DFT results

Q: What does r²SCAN give for Y2IrAuGa4 (Amm2)?
A: The unscreened free-carrier plasma energy ħω_p is 3.92 eV, the minimum unscreened ħω_p over polarizations is 3.07 eV, the lowest plasmon energy is 14.36 eV, the solar absorptance of an opaque sample is 46 %, the visible light transmittance of a 10 nm film is 23 % and the spectral width of the hyperbolic regime is 0.00 eV.

Q: What does r²SCAN give for Bi3CaO6 (#148)?
A: The unscreened free-carrier plasma energy ħω_p is 2.69 eV, the minimum unscreened ħω_p over polarizations is 1.04 eV, the lowest plasmon energy is 1.72 eV, the spectral width of the transmission window above the plasmon is 0.13 eV, the solar absorptance of an opaque sample is 74 % and the visible light transmittance of a 10 nm film is 83 %.

Task: estimate the r²SCAN result for LaP4Pd6 (#187).
Answer: unscreened free-carrier plasma energy ħω_p 3.23 eV, minimum unscreened ħω_p over polarizations 2.83 eV, lowest plasmon energy 16.63 eV, −ε1/ε2 at 633 nm 0.14, solar absorptance of an opaque sample 45 % and visible light transmittance of a 10 nm film 38 %

Task: estimate the r²SCAN result for CuInNd (#189).
Answer: unscreened free-carrier plasma energy ħω_p 3.08 eV, minimum unscreened ħω_p over polarizations 2.40 eV, lowest plasmon energy 12.59 eV, solar absorptance of an opaque sample 44 %, visible light transmittance of a 10 nm film 22 % and spectral width of the hyperbolic regime 0.00 eV

Q: What does r²SCAN give for La2Ni4InAs3 (P-4m2)?
A: The unscreened free-carrier plasma energy ħω_p is 3.75 eV, the minimum unscreened ħω_p over polarizations is 3.09 eV, the lowest plasmon energy is 14.82 eV, the solar absorptance of an opaque sample is 49 %, the visible light transmittance of a 10 nm film is 32 % and the spectral width of the hyperbolic regime is 0.00 eV.

Task: estimate the r²SCAN result for BMg2Pt5 (#107).
Answer: unscreened free-carrier plasma energy ħω_p 4.25 eV, minimum unscreened ħω_p over polarizations 3.87 eV, −ε1/ε2 at 633 nm 0.11, solar absorptance of an opaque sample 39 %, visible light transmittance of a 10 nm film 21 % and spectral width of the hyperbolic regime 0.00 eV

Task: estimate the r²SCAN result for AuCu3Ge4Sr2 (#115).
Answer: unscreened free-carrier plasma energy ħω_p 5.62 eV, minimum unscreened ħω_p over polarizations 4.65 eV, lowest plasmon energy 13.71 eV, −ε1/ε2 at 633 nm 1.0, solar absorptance of an opaque sample 34 % and visible light transmittance of a 10 nm film 48 %

Q: What does r²SCAN give for BaCuZn4 (C2/m)?
A: The unscreened free-carrier plasma energy ħω_p is 4.02 eV, the minimum unscreened ħω_p over polarizations is 2.22 eV, the lowest plasmon energy is 9.80 eV, the −ε1/ε2 at 633 nm is 0.38, the solar absorptance of an opaque sample is 34 % and the visible light transmittance of a 10 nm film is 23 %.

Q: What does r²SCAN give for AuPt5Sc2 (#55)?
A: The unscreened free-carrier plasma energy ħω_p is 3.46 eV, the minimum unscreened ħω_p over polarizations is 3.12 eV, the lowest plasmon energy is 11.48 eV, the solar absorptance of an opaque sample is 43 %, the visible light transmittance of a 10 nm film is 8 % and the spectral width of the hyperbolic regime is 0.00 eV.

Task: estimate the r²SCAN result for Al6AuSi4Y2 (#166).
Answer: unscreened free-carrier plasma energy ħω_p 4.12 eV, minimum unscreened ħω_p over polarizations 1.39 eV, lowest plasmon energy 15.53 eV, solar absorptance of an opaque sample 49 %, visible light transmittance of a 10 nm film 24 % and spectral width of the hyperbolic regime 0.48 eV

Task: estimate the r²SCAN result for Sr2Pt3AgAs4 (P-4m2).
Answer: unscreened free-carrier plasma energy ħω_p 4.00 eV, minimum unscreened ħω_p over polarizations 2.98 eV, lowest plasmon energy 14.89 eV, −ε1/ε2 at 633 nm 0.61, solar absorptance of an opaque sample 44 % and visible light transmittance of a 10 nm film 47 %

Q: What does r²SCAN give for ordered TiNi2Ga0.5Al0.5 (#123)?
A: The unscreened free-carrier plasma energy ħω_p is 4.09 eV, the lowest plasmon energy is 16.12 eV, the solar absorptance of an opaque sample is 48 %, the visible light transmittance of a 10 nm film is 21 %, the spectral width of the hyperbolic regime is 0.00 eV and the avg. Im ε_inter for λ from 800 to 2500 nm is 25.

Q: What does r2SCAN+rVV10 give for N3Y4 (#166)?
A: The unscreened free-carrier plasma energy ħω_p is 2.86 eV, the minimum unscreened ħω_p over polarizations is 1.32 eV, the lowest plasmon energy is 12.71 eV, the −ε1/ε2 at 633 nm is 0.26, the solar absorptance of an opaque sample is 57 % and the visible light transmittance of a 10 nm film is 71 %.

Q: What does r²SCAN give for AlAu4Cu2Y (#166)?
A: The unscreened free-carrier plasma energy ħω_p is 5.90 eV, the minimum unscreened ħω_p over polarizations is 4.88 eV, the lowest plasmon energy is 12.27 eV, the −ε1/ε2 at 633 nm is 1.3, the solar absorptance of an opaque sample is 28 % and the visible light transmittance of a 10 nm film is 39 %.

Q: What does r²SCAN give for CaGe2RhRu (#119)?
A: The unscreened free-carrier plasma energy ħω_p is 3.89 eV, the minimum unscreened ħω_p over polarizations is 3.53 eV, the lowest plasmon energy is 14.62 eV, the solar absorptance of an opaque sample is 51 %, the visible light transmittance of a 10 nm film is 31 % and the spectral width of the hyperbolic regime is 0.00 eV.

Task: estimate the r²SCAN result for MgHf5 (P-62m).
Answer: unscreened free-carrier plasma energy ħω_p 2.36 eV, minimum unscreened ħω_p over polarizations 2.11 eV, lowest plasmon energy 15.19 eV, −ε1/ε2 at 633 nm 0.04, solar absorptance of an opaque sample 42 % and visible light transmittance of a 10 nm film 22 %

Q: What does r²SCAN give for C2MgSnTi4 (#187)?
A: The unscreened free-carrier plasma energy ħω_p is 3.31 eV, the minimum unscreened ħω_p over polarizations is 1.37 eV, the lowest plasmon energy is 15.89 eV, the −ε1/ε2 at 633 nm is 0.00, the solar absorptance of an opaque sample is 47 % and the visible light transmittance of a 10 nm film is 31 %.

Task: estimate the r²SCAN result for Mg2RhGa3 (C2/c).
Answer: unscreened free-carrier plasma energy ħω_p 3.89 eV, minimum unscreened ħω_p over polarizations 3.57 eV, lowest plasmon energy 14.34 eV, solar absorptance of an opaque sample 40 %, visible light transmittance of a 10 nm film 15 % and spectral width of the hyperbolic regime 0.00 eV

Task: estimate the r²SCAN result for FeIrSnTi (#216).
Answer: unscreened free-carrier plasma energy ħω_p 2.95 eV, lowest plasmon energy 19.83 eV, solar absorptance of an opaque sample 49 %, visible light transmittance of a 10 nm film 24 % and avg. Im ε_inter for λ from 800 to 2500 nm 26

Q: What does r²SCAN give for Au3Hf2Ni (#99)?
A: The unscreened free-carrier plasma energy ħω_p is 3.47 eV, the minimum unscreened ħω_p over polarizations is 1.24 eV, the lowest plasmon energy is 11.76 eV, the solar absorptance of an opaque sample is 52 %, the visible light transmittance of a 10 nm film is 22 % and the spectral width of the hyperbolic regime is 0.29 eV.

Task: estimate the r²SCAN result for NNb3Rh (#63).
Answer: unscreened free-carrier plasma energy ħω_p 3.67 eV, minimum unscreened ħω_p over polarizations 3.22 eV, lowest plasmon energy 15.49 eV, −ε1/ε2 at 633 nm 0.01, solar absorptance of an opaque sample 38 % and visible light transmittance of a 10 nm film 17 %

Task: estimate the r²SCAN result for Cu3HfS4 (Amm2).
Answer: unscreened free-carrier plasma energy ħω_p 2.56 eV, minimum unscreened ħω_p over polarizations 2.35 eV, lowest plasmon energy 19.54 eV, solar absorptance of an opaque sample 68 %, visible light transmittance of a 10 nm film 50 % and spectral width of the hyperbolic regime 0.00 eV

Q: What does r2SCAN+rVV10 give for Ge3Te4 (C2/m)?
A: The unscreened free-carrier plasma energy ħω_p is 3.52 eV, the minimum unscreened ħω_p over polarizations is 3.34 eV, the lowest plasmon energy is 16.72 eV, the solar absorptance of an opaque sample is 48 %, the visible light transmittance of a 10 nm film is 17 % and the spectral width of the hyperbolic regime is 0.00 eV.

Task: estimate the r²SCAN result for CaPtSn3 (#107).
Answer: unscreened free-carrier plasma energy ħω_p 3.98 eV, minimum unscreened ħω_p over polarizations 3.79 eV, lowest plasmon energy 12.90 eV, solar absorptance of an opaque sample 39 %, visible light transmittance of a 10 nm film 18 % and spectral width of the hyperbolic regime 0.00 eV

Q: What does r²SCAN give for Ba2Au3AlGe4 (P-4m2)?
A: The unscreened free-carrier plasma energy ħω_p is 4.14 eV, the minimum unscreened ħω_p over polarizations is 2.30 eV, the lowest plasmon energy is 12.17 eV, the solar absorptance of an opaque sample is 43 %, the visible light transmittance of a 10 nm film is 27 % and the spectral width of the hyperbolic regime is 0.00 eV.

Q: What does r²SCAN give for AlAu2Hf (#225)?
A: The unscreened free-carrier plasma energy ħω_p is 5.88 eV, the lowest plasmon energy is 13.23 eV, the −ε1/ε2 at 633 nm is 0.22, the solar absorptance of an opaque sample is 41 %, the visible light transmittance of a 10 nm film is 24 % and the avg. Im ε_inter for λ from 800 to 2500 nm is 19.

Task: estimate the r²SCAN result for C14 Laves phase Mn2Pr.
Answer: unscreened free-carrier plasma energy ħω_p 1.80 eV, lowest plasmon energy 12.31 eV, −ε1/ε2 at 633 nm 0.39, solar absorptance of an opaque sample 38 %, visible light transmittance of a 10 nm film 27 % and avg. Im ε_inter for λ from 800 to 2500 nm 52

Task: estimate the r²SCAN result for AgAlLaY (#216).
Answer: unscreened free-carrier plasma energy ħω_p 2.21 eV, lowest plasmon energy 4.71 eV, spectral width of the transmission window above the plasmon 0.00 eV, solar absorptance of an opaque sample 45 %, visible light transmittance of a 10 nm film 28 % and avg. Im ε_inter for λ from 800 to 2500 nm 38

Task: estimate the r²SCAN result for YSc2Sn (P4/mmm).
Answer: unscreened free-carrier plasma energy ħω_p 3.13 eV, minimum unscreened ħω_p over polarizations 2.93 eV, lowest plasmon energy 13.76 eV, solar absorptance of an opaque sample 50 %, visible light transmittance of a 10 nm film 31 % and spectral width of the hyperbolic regime 0.00 eV

Task: estimate the r²SCAN result for Mg3N3W (#63).
Answer: unscreened free-carrier plasma energy ħω_p 2.50 eV, minimum unscreened ħω_p over polarizations 0.35 eV, lowest plasmon energy 15.04 eV, onset of interband transitions 0.72 eV, solar absorptance of an opaque sample 64 % and visible light transmittance of a 10 nm film 48 %

Task: estimate the r²SCAN result for B2LuNi2 (#15).
Answer: unscreened free-carrier plasma energy ħω_p 3.54 eV, minimum unscreened ħω_p over polarizations 2.70 eV, lowest plasmon energy 17.23 eV, −ε1/ε2 at 633 nm 0.10, solar absorptance of an opaque sample 44 % and visible light transmittance of a 10 nm film 29 %

Task: estimate the r²SCAN result for HfInMg2 (#123).
Answer: unscreened free-carrier plasma energy ħω_p 4.35 eV, minimum unscreened ħω_p over polarizations 4.29 eV, lowest plasmon energy 12.67 eV, solar absorptance of an opaque sample 44 %, visible light transmittance of a 10 nm film 22 % and spectral width of the hyperbolic regime 0.00 eV